Simulation summary

WC predicts that a two-dimensional crystal of ordered W₀.₅Mo₀.₅Se₂ has an E_vac − E_CBM of 3.72 eV.
HSE06@PBE gives a sheet of SnSSe (+1.2% uniaxial strain along a shortest lattice vector) (remark: doubtful) an E_vac − E_CBM of 5.27 eV.
PBE predicts that a sheet of ZrSSe (on the lattice of PtSSe) has an E_vac − E_CBM of 5.22 eV.
MS2 predicts that a two-dimensional crystal of Bi₅SbSeTe₈ (biaxial in-plane strain ε = +1%) has an E_vac − E_CBM of 4.63 eV.
PBE predicts that a two-dimensional crystal of CrPCl (remark: doubtful) has an E_vac − E_CBM of 5.53 eV.
PBE+D3(BJ) gives a two-dimensional crystal of BiSbTe₃ (biaxial in-plane strain ε = +3%) an E_vac − E_CBM of 4.68 eV.
HSE06@PBE predicts that a two-dimensional crystal of Ge₂PtS₃Se₃ (biaxial in-plane strain ε = +1%) (remark: doubtful) has an E_vac − E_CBM of 4.87 eV.
LDA predicts that a two-dimensional crystal of Sb₄S₃SeTe₂ (in-plane uniaxial ε = +1.2%, ⊥ shortest lattice translation) (remark: doubtful) has an E_vac − E_CBM of 4.86 eV.
revPBE gives a two-dimensional crystal of ordered MoS₁.₅Se₀.₅ (remark: doubtful) an E_vac − E_CBM of 3.65 eV.
WC predicts that a two-dimensional crystal of GeBiSbTe₄ has an E_vac − E_CBM of 4.14 eV.
PBEsol predicts that a two-dimensional crystal of Bi₂SeTe₂ (in-plane uniaxial ε = -1%, ⊥ shortest lattice translation) (remark: doubtful) has an E_vac − E_CBM of 4.96 eV.
PBEsol+D3 gives a sheet of GaTe (+2% uniaxial strain in its plane, at right angles to a shortest lattice vector) an E_vac − E_CBM of 3.55 eV.
MS2 predicts that a two-dimensional crystal of MnI₂ has an E_vac − E_CBM of 3.68 eV.
PBEsol predicts that a two-dimensional crystal of W₃S₄Se₂ (uniaxial strain of -1.5% parallel to the shortest primitive vector) (remark: doubtful) has an E_vac − E_CBM of 3.41 eV.
PBEsol predicts that a two-dimensional crystal of GeSnS₂Se₂ (uniaxial strain of +1.2% parallel to the shortest primitive vector) has an E_vac − E_CBM of 5.59 eV.
PBEsol predicts that a two-dimensional crystal of ZrSn₂S₆ (biaxial in-plane strain ε = -0.5%) has an E_vac − E_CBM of 5.76 eV.